First-principles data

monoclinic HfO$_2$, tungsten on the hafnium site (WHf), charge +2, no free-carrier scattering, 1e20 defects/cm³, averaged over directions
functional: PBEsol (partly with r2SCAN force constants) + T-matrix and Boltzmann transport
remark: the same calculation in r2SCAN missed its lab check on dopants that give free carriers; the defect's scattering is probably a little low; the change in the bonds probably reaches beyond the atoms calculated; the host's anharmonic force constants fit less well than usual
lattice thermal conductivity at 300 K (free paths limited by boundaries to 20 nm): 5.00 W/(m K)
lattice thermal conductivity at 300 K (free paths limited by boundaries to 100 nm): 7.78 W/(m K)
lattice thermal conductivity at 300 K (free paths limited by boundaries to 1000 nm): 10.8 W/(m K)

C (Fd-3m), F on C's site, charge +1, no free-carrier scattering
functional: HSE06 (partly with r2SCAN force constants) + T-matrix and Boltzmann transport
remark: the same calculation in r2SCAN missed its lab check on dopants that give free carriers; rough, as it's largely extrapolated to long waves; from a small supercell, whose images affect the defect strongly
lattice thermal conductivity at 300 K (1e21 defects/cm³): 230 W/(m K)

4H-SiC (P63mc), Zr on C's site, 4H polytype, quasi-cubic (k) C site, charge +2, Zr relaxed off the site, no free-carrier scattering, averaged over directions
functional: r2SCAN + T-matrix and Boltzmann transport
remark: this method missed its lab check on dopants that give free carriers; the defect's scattering is probably a little low
lattice thermal conductivity at 300 K (1e17 defects/cm³): 425 W/(m K)
lattice thermal conductivity at 300 K (1e18 defects/cm³): 397 W/(m K)
lattice thermal conductivity at 300 K (1e19 defects/cm³): 274 W/(m K)
lattice thermal conductivity at 300 K (1e20 defects/cm³): 111 W/(m K)

beta-Si$_3$N$_4$ (P6$_3$/m, #176), oxygen on the nitrogen site (ON), 2c (on the threefold axis) N site, charge +1, no free-carrier scattering, 1e20 defects/cm³
functional: r2SCAN + T-matrix and Boltzmann transport
remark: this method missed its lab check on dopants that give free carriers; the defect's scattering is probably a little low; this method makes the pure crystal's conductivity far too high
lattice thermal conductivity at 300 K (perpendicular to c): 130 W/(m K)
lattice thermal conductivity at 300 K (along c): 301 W/(m K)